DFT results

At the r²SCAN level, lead gadolinium oxide (PbGd₁₅O₂₄) in No. 2 shows a calculated band gap E_g of 1.5 eV. At the the study of doping limits (r2SCAN, against HSE06's band edges) level, cubic ZnTe shows an E_C − E_F at the n-type doping limit of 0.37 eV and a p-type Fermi-level pinning energy above the valence-band maximum of -0.56 eV. According to r²SCAN, the (12-32) surface of SrCu9Al4 in R3c has a surface energy per unit area of 1.4 J m-2. At the PBEsol level, a (201)-oriented surface of vanadium nickel germanide (V₆NiGe) in No. 200 shows a surface energy per unit area of 2.6 J m-2. At the r²SCAN level, lithium lanthanum cobalt oxide (LiLaCo₂O₅) in No. 11 shows an enthalpy of formation of -2.2 eV atom⁻¹. According to r²SCAN, a (111)-oriented surface of Ta-Pt compound TaPt in No. 129 has a surface energy per unit area of 2.3 J m-2. According to HSE06, potassium lead molybdenum sulfide (KPb₁₂MoS₁₄) in No. 1 has a calculated band gap E_g of 1.0 eV. At the r2SCAN+rVV10 level, Na8Au2Te5Br2Cl28 in P-1 shows a K_0 of 13 GPa. At the r2SCAN+rVV10 level, the (10-11) surface of Si5C5H2 in P3m1 (remark: may be polar) shows a surface energy per unit area of 3.1 J m-2. At the r²SCAN level, zirconium ruthenium tungsten nitride (Zr₂₄RuW₇N₄₈) in No. 8 (species: N2, start: crystal) shows a maximum mass loss as N₂ of 15.8 %. At the r²SCAN level, KSbS₃ in No. 4 shows a V/N of 29 A^3/atom. According to r²SCAN, the W-Ir compound WIr₆ in No. 176 has a K_0 of 374 GPa. At the HSE06 level, titanium tantalum oxide (TiTa₂O₇) in No. 15 shows a calculated band gap E_g of 3.9 eV. According to r²SCAN, cerium copper antimonide (CeCuSb) in No. 194 has a V/N of 24 A^3/atom. At the r²SCAN level, RhSF in No. 131 shows a V/N of 14 A^3/atom. At the r²SCAN level, titanium tungsten cobalt germanide (TiWCo₂Ge₂) in No. 122 shows a ρ of 9.43 g cm⁻³, a formation energy ΔE_cp relative to the most competing phases of -52 meV/atom and an E_coh of 5.36 eV atom⁻¹. At the r2SCAN+rVV10 level, palladium gold selenide (Pd₂AuSe₆) in No. 148 shows a calculated band gap E_g of 0.0 eV. According to G0W0@r2SCAN, before the exciton, LaTiSbO₆ in No. 10 has a calculated G₀W₀ quasiparticle gap (excitonic effects neglected) of 4.45 eV. At the r²SCAN level, barium niobium oxide (BaNb₈O₁₄) in No. 164 shows a rigidity modulus of 107 GPa and an elastic modulus of 275 GPa. According to r²SCAN, vaterite-type LuBO₃ in No. 15 has a ρ of 7.44 g cm⁻³, a formation energy ΔE_cp relative to the most competing phases of -42 meV/atom and an E_coh of 7.14 eV atom⁻¹. Experiment gives LuBO3 (phase not stated) a density of 6.9 g/cm³. According to r²SCAN, a neutral carbon monovacancy in tantalum niobium carbide (TaNbC) in No. 156 has a change in net magnetic moment per vacancy of 0.00 μ_B. According to r2SCAN+U, lanthanum tungsten oxide (La₂WO₆) in No. 150 has an enthalpy of formation of -3.3 eV atom⁻¹. In the lab, La2WO6 (phase not stated) shows a formation enthalpy of -2807 kJ/mol, or -3.233 eV/atom. According to r2SCAN with the RPA's correction, a neutral oxygen monovacancy in double perovskite La₂MgGeO₆ has an O vacancy formation energy with RPA correction of 5.84 eV. At the PBEsol level, lanthanum aluminum nitride (LaAl₂N₃) in No. 36 shows a K_0 of 154 GPa. According to r²SCAN, lithium strontium arsenide (LiSrAs) in No. 62 has a rigidity modulus of 29 GPa and an elastic modulus of 71 GPa. At the HSEsol level, In₁₈RuMoReO₃₆ in No. 143 shows a V/N of 12 A^3/atom. According to r2SCAN+U, Li2VO3 in C2/m has a K_0 of 118 GPa. At the r²SCAN level, palladium indium boride (Pd₆In₂B) in No. 225 shows a ρ of 10.71 g cm⁻³, a formation energy ΔE_cp relative to the most competing phases of -60 meV/atom, an E_coh of 4.48 eV atom⁻¹ and an electronic DOS g(E_F) of 0.38 per eV per atom. At the r²SCAN level, a (310)-oriented surface of scandium zirconium nitride (Sc₄ZrN₄) in No. 87 shows a vacuum work function of 2.5 eV. At the r²SCAN level, tantalum niobium nitride (Ta₂NbN₃) in No. 189 shows an enthalpy of formation of -1.3 eV atom⁻¹. According to r2SCAN+rVV10, potassium silver vanadium oxide (KAg₂VO₄) in No. 121 has a V/N of 15 A^3/atom. According to r²SCAN, calcium iridium germanide (CaIrGe₃) in No. 107 has a mean energy for a set of vacant lattice sites of 1.63 eV.